A C atom (in C6H20Hf2N3O3; bonded to 3 H and N; one of 6 alike) of the adsorbed product of the step Hf-O-H* + Hf(NMe2)4 → Hf-O-Hf(NMe2)3* + HNMe2 (earlier: HfCl4 binds at O-H and loses Cl as HCl, then H2O replaces the grafted group's Cl with OH, releasing HCl (three times)) on α-cristobalite SiO2(101) surface with 4.9 single silanol groups per nm² (adsorbed at an areal density of 0.61/nm²) was studied in r²SCAN ΔSCF on r²SCAN+rVV10 geometries (remark: its lab check passed, but had no case like this; the product may have lower forms), where its C 1s binding energy (referenced to the vacuum level of the adsorbate-free surface, calibrated to one measured line) equals 290.73 eV.